Crystal  Symmetry  System  Method  Result
hafnium zirconium oxide Hf<sub>2</sub>Zr<sub>3</sub>O<sub>10</sub>  R-3m  (0001) biaxial strain, ε = +1%  GGA-PBEsol  calculated smallest direct gap 3.643 eV
scandium indium nitride ScInN<sub>2</sub>  P4/mmm  -  GGA-PBEsol  volume 11.9 Å³ per atom